{"compound": "Y6SiTe3S2", "space_group": "C2/m", "method": "r2SCAN", "lattice constant a [Å]": 7.137, "lattice constant b [Å]": 12.36, "lattice constant c [Å]": 7.426}
{"compound": "Ti8C4NO3", "space_group": "R-3m", "method": "r2SCAN", "lattice constant a [Å]": 6.053, "lattice constant c [Å]": 15.02}
{"compound": "Co3Al2Si", "space_group": "P4/mmm", "method": "r2SCAN", "lattice constant a [Å]": 2.791, "lattice constant c [Å]": 8.492}
{"compound": "TiTaN", "space_group": "P3m1", "system": "C substituting for N, 1 in 9", "method": "r2SCAN", "lattice constant a [Å]": 3.031, "lattice constant c [Å]": 4.843, "mean distance from the doped site to its 6 nearest neighbours [Å]": 2.140, "change in volume per atom [%]": 0.421}